First-principles data

With PBE+rVV10L, we obtain for cubic LiPd2As (Fm-3m, no. 225) (remark: without LO-TO splitting) an ω_max(Γ) of 358 cm-1.
With r2SCAN+D3(BJ), we obtain for β-Y2Si2O7 (C2/m, no. 12) (remark: without LO-TO splitting) an ω_max(Γ) of 1088 cm-1.
Calculations on Ag3Au3Sn2 (R3m) with PET-OMat-S (machine-learned potential) (remark: without LO-TO splitting) yield an ω_max(Γ) of 123 cm-1.
With MACE-MPA-0 (machine-learned potential), we obtain for LiAuS2 (Pnnm) (remark: without LO-TO splitting) an ω_max(Γ) of 324 cm-1.
With PBE+D3(BJ), we obtain for rhombohedral MoSeTe (R3m, no. 160) (+2.4% equibiaxial strain in (0001), other strain components zero) (remark: without LO-TO splitting) an ω_max(Γ) of 311 cm-1.
Calculations on orthorhombic CaSbI (Fmmm, no. 69) with DFT-LDA (remark: without LO-TO splitting) yield an ω_max(Γ) of 214 cm-1.
With Stillinger-Weber (force field), we obtain for rhombohedral ordered Cd0.5Zn0.5S (R3m, no. 160) (remark: without LO-TO splitting) an ω_max(Γ) of 448 cm-1.
With DFT-LDA, we obtain for tetragonal ordered Zn0.5Cd0.5O (P4/mmm, no. 123) (+3.6% equibiaxial strain in (100), other strain components zero) (remark: without LO-TO splitting) an ω_max(Γ) of 429 cm-1.